Simulation summary

Formula & System & Theory & Remark & Result \\
\hline
perovskite CaTiO3 with 1 Na for Ca and 1 Ta for Ti in 8 formula units & one quasi-random cell, stress-free, space group P1 & r²SCAN+rVV10 & not checked against measurements & mean bond distance around Ca 2.462 Å; shortest Ca bond length 2.318 Å; CN_eff(Ca) 7.7; largest calcium shift from the ideal position 0.31 Å; mean bond distance around Na 2.513 Å; shortest Na bond length 2.314 Å \\
t-Hf₀.₅Zr₀.₅O₂:Ca (P42/nmc) with 6.25% Ca on the cation sublattice and 3.12% charge-compensating V_O on the O sublattice & epitaxially strained to the (111) plane of the polar phase at +2% biaxial strain, in its own lowest-energy orientation, single Hf₁₅Zr₁₅Ca₂O₆₂ SQS & r²SCAN+rVV10 & the tetragonal cell is distorted, and is tetragonal only on average & mean bond length around Ca 2.373 Å \\
m-phase ZrO₂ (P21/c), Ca dopant at 3.12% of cation sites, O vacancies at 1.56% (charge-compensating) and 3.12% (uncompensated) of O sites & σ = 0, single SQS configuration, Zr₃₁CaO₆₁ & r²SCAN+rVV10 & - & mean bond length around Ca 2.288 Å; mean bond length around Zr 2.139 Å \\